According to r²SCAN, CaMgCu2As2 (Pnnm) has an average volume per atom of 18.4 Å³/atom. According to HSE06, CdSiTeO6 (P312, trigonal) has a formation energy from the elements of -1.65 eV/atom. According to r²SCAN, NbTiLaO6 (Cc, monoclinic) has a ρ_calc of 5.25 g cm⁻³, an E_hull (compound itself excluded from the hull) of 20 meV atom⁻¹ and an energy of cohesion of 6.94 eV/atom. According to r²SCAN, CuLa2LiO4 (P4/mmm, tetragonal) has a formation energy from the elements of -2.67 eV/atom. At the rev-vdW-DF2 level, umangite (Cu3Se2) shows a calculated Eg of 0.00 eV. According to HSE06, Cd3O2S (Cmc21, orthorhombic) has a calculated direct band gap of 1.47 eV and a ρ_calc of 5.90 g cm⁻³. At the r²SCAN level, ScCuSi (I4/mmm) shows a maximum zone-center phonon frequency without the nonanalytic correction of 349 cm-1, a frequency of the lowest-lying optical mode of 152 cm-1 and a r.m.s. frequency √⟨ω²⟩ of the vibrational modes of 231 cm-1. According to r²SCAN, wurtz-kesterite SnZnCu2S4 has a ρ_calc of 4.60 g cm⁻³, an E_hull (compound itself excluded from the hull) of 9 meV atom⁻¹ and an energy of cohesion of 3.59 eV/atom. In the lab, SnZnCu2S4 (tetragonal) shows a density of 4.55 g/cm³ (calculated from X-ray cell).